Simulation summary

K4H2ClBr in P2/m (at 2 GPa) was studied in TASK, where its computed electronic band gap equals 6.8 eV.
CuGaZn in P4/nmm was studied in HSE06 hybrid DFT, where its computed electronic band gap equals 0.0 eV.
Within DD-r2SCANH, CsCdP in P4/nmm is found to have a computed electronic band gap of 1.3 eV.
GaTiHfC in P$\bar{3}$m1 was studied in optB88-vdW, where its computed electronic band gap equals 0.0 eV.